Simulation summary

Calculations on the gas-phase ligand-exchange reaction WOCl4 + Al(C2H5)3 → WO(C2H5)Cl3 + Al(C2H5)2Cl with ωB97X-D3(BJ) yield an activation entropy at 298 K and 1 bar relative to the separated reactants on the singlet surface of -200.2 J/(mol K) and a ZPE correction to the singlet barrier height measured from the isolated reactants of 7.7 kJ mol⁻¹. Calculations on the reaction N-H* + Ru(PhEt)(Et-chd) → N-Ru(Et-chd)(PhEt·H)* (Ru(PhEt)(Et-chd) = (1-ethyl-1,4-cyclohexadiene)(ethylbenzene)ruthenium) on non-crystalline Si3N4 with 4.3 surface NH2 and 4.3 surface NH per square nanometer (supercell area of 1.16 nm²) with rev-vdW-DF2//r2SCAN+rVV10 (remark: r2SCAN+rVV10 missed its lab check on barriers; a lower path may exist; crowded by its periodic images; its edge-sharing tetrahedra may be unusually reactive; one patch of a glass that a learned potential made; the adsorbed and transition states count from slightly different forms of the surface; the reference surface relaxed to a lower form; the slab has a lower form) yield an Ea from the adsorbed state of 1.93 eV. Calculations on the initial uptake of MoO2Cl2 after the inhibitor butylphosphonic acid (100 Pa; a full layer wherever it stays) on bare Cu(111) versus amorphous HfO2 with 6.7 OH per nm² (precursor at 10 Pa) with transition-state theory on rev-vdW-DF2//r2SCAN+rVV10 (no better than guessing on published processes) (remark: this method missed its lab check on sticking probabilities; first steps on ideal surfaces, not a film's selectivity; one patch of a glass that a learned potential made; the limits are for a further step that takes 1 s or no time; this approach missed its lab check on selectivity; uptake on Cu(111) is rough; uptake on HfO2 is rough) yield a minimum log10 ratio of the uptake rate on Cu(111) to that on HfO2 at 400 °C of -9.4, a minimum log10 ratio of the uptake rate on Cu(111) to that on HfO2 at 550 °C of -3.3, an upper end of the range of log10(rate on Cu(111) / rate on HfO2) for uptake at 400 °C of -7.8 and an upper end of the range of log10(rate on Cu(111) / rate on HfO2) for uptake at 550 °C of 6.1. Calculations on a free-standing 1.78 nm thick (110) film of molybdenum in Im-3m, no. 229 (8 atomic layers thick, top surface covered by an ordered hydrogen overlayer at 7.1 atoms nm⁻²) with DFT (r2SCAN) (remark: this method missed its lab check on elements' work functions) yield a work function Φ averaged over both faces of 4.57 eV. Calculations on a free pair of neutral aluminum and molybdenum atoms (lowest-energy state found, zero impact parameter, as a function of c.m. collision energy) with scalar-relativistic LDA (remark: not checked against measurements) yield a minimum approach distance at an energy of 1 eV of 1.824 Å, a minimum approach distance at an energy of 3 eV of 1.703 Å, a minimum approach distance at an energy of 10 eV of 1.499 Å, a minimum approach distance at an energy of 30 eV of 1.268 Å, a minimum approach distance at an energy of 100 eV of 0.999 Å and a minimum approach distance at an energy of 300 eV of 0.741 Å. With DFT (r2SCAN), we obtain for an O atom (bonded to 1 In and 2 Ga; 3.17 Å from the defect) at an O vacancy holding one H (charge +1; as H on metal; the missing O was bonded to 3 In and 1 Ga; nearest metals In at 1.9 Å, In at 2.1 Å, Ga at 2.4 Å, In at 2.4 Å and Ga at 3.3 Å) in amorphous InGaZnO4 (remark: such values missed their lab check; a learned potential made the glass; includes a lasting rearrangement of the glass) a C_Q(¹⁷O) of 4.97 MHz and a ηQ of 0.03. With DFT (LDA), we obtain for polar Pca2₁ HfO2 with cation-site fractions of 6.25% Y and 6.25% Ta (stress-free, one Hf28Y2Ta2O64 SQS, homogeneous ferroelectric reversal, oxygen shifting across the cation planes via the Pbcm phase) (remark: the same calculation in r2SCAN+rVV10 missed its lab check; real films switch at far lower fields) an intrinsic coercive field from the maximum slope of the switching path, forward of 18.5 MV/cm and an ideal coercive field from the steepest point of the switching energy profile, backward of 18.6 MV/cm. Calculations on a free pair of neutral neon and osmium atoms (lowest of the calculated electronic states) with scalar-relativistic r2SCAN yield a highest occupied molecular orbital (HOMO) energy at r = 1.2 Å of -4.30 eV, a highest occupied molecular orbital (HOMO) energy at r = 1.3 Å of -4.00 eV, a highest occupied molecular orbital (HOMO) energy at r = 1.4 Å of -3.84 eV, a highest occupied molecular orbital (HOMO) energy at r = 1.5 Å of -3.93 eV, a highest occupied molecular orbital (HOMO) energy at r = 1.6 Å of -4.23 eV and a highest occupied molecular orbital (HOMO) energy at r = 1.8 Å of -4.71 eV. Calculations on an O atom (bonded to 1 In, 1 Ga and 2 Zn at 1.93 to 2.19 Å) in In-Ga-Zn oxide (amorphous, 1:1:2 metal atomic ratio) (sample 4, generated by quenching, no defect introduced) with DFT (r2SCAN) (remark: such values missed their lab check; a learned potential made the glass) yield a C_Q(¹⁷O) of 2.27 MHz and a ηQ of 0.17. Calculations on isolated Ni adatom on an unsupported 1T-HfSe2 monolayer with hybrid DFT (HSE06) (remark: such sites, shapes and spins missed their lab check) yield an out-of-plane height of Ni above the monolayer's outer atomic plane in the +1 charge state of 0.48 Å, a Ni Bader charge, charge state +1 of 0.38 e, a total magnetic moment (spin only) in charge state 0 of 0.0 Bohr magnetons, a shortest Ni–Se bond length, charge state 0 of 2.29 Å, an out-of-plane height of Ni above the monolayer's outer atomic plane in the 0 charge state of 0.18 Å and a Ni Bader charge, charge state 0 of -0.04 e. With DFT (r2SCAN), we obtain for wurtzite AlN with Zn on 12.5% of the cation sites and Ti on 12.5% of the cation sites (stress-free, one quasi-random Al36Zn6Ti6N48 cell) an ε11^S (static, ⊥ c) of 9.40 and a c-axis static dielectric constant, strain-clamped of 12.04. With DFT (r2SCAN), we obtain for Cu_Si in alpha-quartz silicon dioxide (net magnetization 4 μB (q = +1), 3 μB (q = 0)) (remark: the same atoms are lower as another defect; one charge would lose its carrier to a band; such values missed their lab check) an energy of the effective phonon mode at charge +1, 1D configuration coordinate for the +1/0 transition of 34 meV, a relaxation energy in charge state 0, from the equilibrium geometry of charge state +1 of 0.53 eV, a Huang–Rhys factor for lattice relaxation after the charge-state change +1 → 0, evaluated in charge state 0 of 7.4, an energy of the effective phonon mode at charge 0, 1D configuration coordinate for the +1/0 transition of 42 meV and an emission FWHM at 0 K for electron capture in charge state +1 of 0.53 eV.